DFT results

Crystal  Space group  Method  Remark  Highest Γ-point phonon frequency [cm-1]
Au3In5Sn  Imm2  MACE-MPA-0 (machine-learned potential)  without LO-TO splitting  127
Zr2MoAu  P4/mmm  PET-OMAD-S (machine-learned potential)  without LO-TO splitting  228
RhAuCu2  P4/mmm  DFT (LDA)  without LO-TO splitting  251
Sr3RuC4  C2/m  PET-OMat-S (machine-learned potential)  without LO-TO splitting  1657
K2AgNiBr6  R-3  DFT-PBEsol  without LO-TO splitting  220
V4AuAsN2  P-6m2  PET-MAD-S 1.6 (machine-learned potential)  without LO-TO splitting  587
Mo3S5Te  Cm  MACE-MPA-0+D3(BJ) (machine-learned potential)  without LO-TO splitting  455
Cs2NiBr5  I4mm  PET-OMat-S (machine-learned potential)  without LO-TO splitting  266
HfNb5C4  C2/m  DFT-PBEsol  without LO-TO splitting  700
La3Pd2Ag  R-3c  SevenNet-0 (machine-learned potential)  without LO-TO splitting  128
ZnGaBi  F-43m  DFT-PBEsol  without LO-TO splitting  125
La3RuIn  P63/mmc  DFT-PBEsol  without LO-TO splitting  168
K5LiSb2  R-3m  PET-OMAD-S+D3(BJ) (machine-learned potential)  without LO-TO splitting  506
MnFe3Co  Cm  DFT-PBEsol  without LO-TO splitting  314
NbNi2  Cmcm  MACE-MPA-0 (machine-learned potential)  without LO-TO splitting  226
ZrPt4Pd  Cmcm  PET-OMAD-S (machine-learned potential)  without LO-TO splitting  205